{"formula": "pyrochlore Y2Ti2O7", "sg": "Fd-3m", "xc": "r2SCAN+rVV10", "calculated least direct gap [eV]": 3.31}
{"formula": "MgPa₂O₆", "sg": "#15", "xc": "DFT-HSE06", "calculated least direct gap [eV]": 4.73, "density [g/cm³]": 8.79, "energy above competing phases [meV/atom]": 7}
{"formula": "La2SnS5", "sg": "Pbam", "xc": "DFT-HSE06", "calculated least direct gap [eV]": 0.73, "calculated band gap with spin-orbit coupling [eV]": 0.58}
{"formula": "BaHfTe₃", "sg": "#62", "xc": "DFT-HSE06", "calculated least direct gap [eV]": 0.87, "calculated band gap with spin-orbit coupling [eV]": 0.49}
{"formula": "ZnIn₂Ga₂As₄Te", "sg": "#1", "xc": "DFT-HSE06", "calculated least direct gap [eV]": 1.04}
{"formula": "α-Al2S3", "sg": "P61", "xc": "DFT-r2SCAN", "calculated least direct gap [eV]": 3.48, "measured": "band gap = 4.1 eV (α, 300 K)"}
{"formula": "AuGaTe₂", "sg": "#122", "xc": "DFT-HSE06", "calculated least direct gap [eV]": 0.23, "density [g/cm³]": 7.20, "energy above competing phases [meV/atom]": 13}
{"formula": "Ge2O3Se", "sg": "C2", "xc": "DFT-HSE06", "calculated least direct gap [eV]": 3.67, "calculated band gap with spin-orbit coupling [eV]": 3.62}